Compound & Symmetry & Case & Functional & Result \\
\hline
TiCo$_{5}$ & No. 65 & compare: mixture & RPBE & volume in RPBE 11.81 Å³ per atom; formation energy in RPBE -0.138 eV per atom; largest moment on an atom in RPBE 1.56 μB \\
HfVSi & No. 129 & compare: elements & RPBE & volume in RPBE 16.36 Å³ per atom; formation energy in RPBE -0.710 eV per atom \\